With r²SCAN, we obtain for MgZnO2 (Pmc21) with Nb on 3.12% of the Mg sites (6.6×10²⁰ cm⁻³) (ordered alloy, periodic array of neutral dopants, at the undoped r2SCAN lattice, no spin-orbit coupling) (remark: not checked against measurements) an electron Fermi energy (E_F − E_c) with the donors replaced by host atoms and their electrons compensated by jellium of 0.754 eV.
Calculations on the reaction Al(CH3)2* → AlCH3* + CH3* (decomposition of an adsorbed fragment; the group's CH3 moves to a surface Ga atom that is bonded to its site, and its Al atom bonds to a surface Ga atom that is bonded to its site) at two bonded surface atoms (Ga-CH3 and Sb-Al(CH3)2) on otherwise clean GaSb(110) (1.58 nm² cell) with r2SCAN+rVV10 (remark: the surface rearranged as it relaxed) yield a Bader atomic charge Q(Sb) of the reacting atom in the transition-state structure of -0.86 e, a Bader atomic charge Q(Ga) of the reacting atom in the transition-state structure of 0.50 e, a Bader atomic charge Q(Al) of the reacting atom in the transition-state structure of 2.04 e and a Bader atomic charge Q(C) of the reacting atom in the transition-state structure of -0.47 e.